Calculated properties

formula, space group, case, method, remark, isotropic ⁶⁹Ga hyperfine coupling a [MHz], axial ⁶⁹Ga hyperfine coupling b (A∥ = a + 2b) [MHz]
wurtzite GaN, P63mc, "interstitial Au, charge +2, spin 1/2, about Cs symmetry, nucleus: Ga with 4 N at 1.89 to 1.93 Å, 1.89 Å from the atom with the most spin, mean of 2 alike", PBEsol on HSE06 geometries, the isotropic part lacks core polarization, -62.5, 1.88
cubic GaP, -, "Ga-on-P antisite, charge +1, spin 3/2, about Td symmetry, nucleus: Ga with 4 Ga at 2.54 to 2.56 Å, part of the defect and with the most spin", PBEsol on HSE06 geometries, the ground state is unsure; the isotropic part lacks core polarization, -37.1, 0.00
zinc-blende GaAs, "F4̄3m, No. 216", "Hf dopant on a Ga site, charge 0, spin 1/2, about D2 symmetry, nucleus: Ga with 4 As at 2.44 to 2.45 Å, 8.04 Å from the atom with the most spin, mean of 4 alike", r2SCAN on HSE06 geometries, another electronic state than HSE06's; the isotropic part lacks core polarization; in a test radical the isotropic part was over 25% off the all-electron value, 14.2, 0.48
β-Ga₂O₃, "C2/m, No. 12", "pair made of a vacant Ga site and a Ti dopant on a Ga site, charge +1, spin 1/2, on the Ga site with 4 O at a mean 1.84 Å and the Ga site with 4 O at a mean 1.84 Å, about C2 symmetry, nucleus: Ga with 6 O at 1.91 to 2.09 Å, 4.48 Å from the atom with the most spin, mean of 2 alike", r2SCAN on HSE06 geometries, the ground state is unsure; may be spin-contaminated; the isotropic part lacks core polarization; in a test radical the isotropic part was over 25% off the all-electron value, 36.2, -0.21